Calculated properties

| formula | system | functional | remark | result |
|---|---|---|---|---|
| third transition state in the aqueous oxidation of the In-N bond of In(OH)2(H2O)-NH2 (a cluster model of InN) by Br2 | 3 further explicit waters, etchant at 1 mol/L, multistep oxidation; at this point: In-Br forms | ωB97M-V/SMD//B3LYP-D4 | - | In-N Wiberg bond order (bond to the leaving group) 0.29; intrinsic atomic orbital charge on the central In 1.50 e; intrinsic atomic orbital charge on the leaving N -0.69 e; In-Br Wiberg bond order (forming bond) 0.22 |
| amorphous indium zinc oxide with an atomic In:Zn ratio of 1:2 | Zn atom (bonded to 4 O; 3.86 Å from the defect) at an O vacancy holding two H (charge +2; as one H on metal and a hydroxyl; the missing O was bonded to 2 In and 2 Zn; nearest metals Zn at 1.9 Å, In at 2.0 Å, In at 2.3 Å, Zn at 3.0 Å and Zn at 3.5 Å) | DFT-r2SCAN | such values missed their lab check; a learned potential made the glass | quadrupole coupling C_Q of ⁶⁷Zn 18.4 MHz; field-gradient asymmetry η 0.34 |